Calculated properties

compound & case & functional & remark & Arrhenius activation energy referenced to the adsorbed state at 250 °C [eV] & log10 of the forward prefactor in s⁻¹ at 250 °C, with the adsorbed state as the initial state & log10 of the first-order rate constant for reaction of the adsorbed species, in s⁻¹, at 250 °C & log10 of the reaction probability per surface collision at 250 °C \\
\hline
bare TiN(100) slab & reaction [C2H3O2]* + Ru(cymene)(chd) → [C2H3O2]Ru(cymene)* + chd (Ru(cymene)(chd) = (1,3-cyclohexadiene)(p-cymene)ruthenium) at a full inhibitor layer of acetic acid (bound by AcOH → C2H3O2* + ½ H2; 5.6 per nm²), A = 1.78 nm², P = 10 Pa & transition-state theory on r2SCAN+rVV10 & not checked against measurements; from a constrained structure, not a true saddle; its electronic state is in doubt; with estimated vibrations & 5.07 & 12.6 & -36.2 & -49.7 \\